Computed values

In2NAs in R3m, rhombohedral, (11-20) facet, thickness t = 5.8 Å by DFT-LDA -> ionization potential 4.98 eV
Sr2CN2Cl2 in C2/m, (010) surface, 6.3 Å film by DFT (PBEsol) -> ionization potential 4.66 eV
TiS2 (titanium disulfide) in Pca21, orthorhombic, (110) facet, thickness t = 12.7 Å by DFT (PBE) -> ionization potential 5.49 eV
IrBr3 in C2/m, sheet, 2 layers by PBE+D3(BJ) -> ionization potential 5.61 eV